## Fe3Si [P63/mmc]
PBEsol results
ρ_calc: 7.559 g/cm³
mean nearest-neighbour distance: 2.463 Å
a-axis lattice constant: 4.930 Å
lattice parameter c: 4.084 Å
mean bond length between the Si site and its 12 nearest neighbours: 2.476 Å
experimental value: Fe3Si (D0_3, Fm-3m): density 7.25 g/cm³ (from lattice parameters)

## Al2InYO6 [P-3m1]
PBEsol results
ρ_calc: 5.198 g/cm³
mean nearest-neighbour distance: 1.934 Å
a-axis lattice constant: 3.345 Å
lattice parameter c: 11.66 Å
mean bond length between the Y site and its 6 nearest neighbours: 2.218 Å

## TiHf3Si4 [Cmmm]
PBEsol results
ρ_calc: 8.034 g/cm³
mean nearest-neighbour distance: 2.592 Å
a-axis lattice constant: 7.371 Å
cell parameter along the b axis: 10.48 Å
lattice parameter c: 3.724 Å
mean bond length between the Si site and its 6 nearest neighbours: 2.620 Å

## WN [P63/mmc]
PBEsol results
ρ_calc: 16.55 g/cm³
mean nearest-neighbour distance: 2.173 Å
a-axis lattice constant: 2.823 Å
lattice parameter c: 5.751 Å
mean bond length between the W site and its 6 nearest neighbours: 2.173 Å
experimental value: WN (hexagonal, P-6m2): density 15940 kg/m³, or 15.94 g/cm³

## GaAgSSe [Pc], P1 site ordering, fraction of unlike pairs = 50%
PBE results
ρ_calc: 4.990 g/cm³
mean nearest-neighbour distance: 2.421 Å
a-axis lattice constant: 6.902 Å
cell parameter along the b axis: 8.361 Å
lattice parameter c: 6.901 Å
lattice parameter β (conventional cell): 105.3 deg

## Zr2CaBaO6 [Amm2]
PBEsol results
ρ_calc: 5.270 g/cm³
mean nearest-neighbour distance: 2.149 Å
a-axis lattice constant: 8.265 Å
cell parameter along the b axis: 5.840 Å
lattice parameter c: 5.951 Å
smallest separation between any zirconium atom and another atom: 2.032 Å

## SnAg2Au [Fm-3m]
PBEsol results
ρ_calc: 11.94 g/cm³
mean nearest-neighbour distance: 2.885 Å
a-axis lattice constant: 6.662 Å
mean bond length between the Au site and its 8 nearest neighbours: 2.885 Å

## CdPbSiTe4 [R3m]
PBEsol results
ρ_calc: 7.282 g/cm³
mean nearest-neighbour distance: 2.925 Å
a-axis lattice constant: 4.219 Å
lattice parameter c: 38.09 Å
mean bond length between the Si site and its 6 nearest neighbours: 2.863 Å